Computed values

crystal; symmetry; system; functional; result
Al3PSb2; I-4m2; -0.5% biaxial strain in the (110) plane; vdW-DF-C09; "ΔE vs. the undeformed cell 0.366 meV per atom; ⟨σ∥⟩ (tension positive) -0.455 GPa"
Sc3AlN4; Pm-3m; -2.25% uniaxial strain along [001], other dimensions held; DFT (PBEsol); "ΔE vs. the undeformed cell 7.982 meV per atom; uniaxial normal stress (compression negative) -10.85 GPa"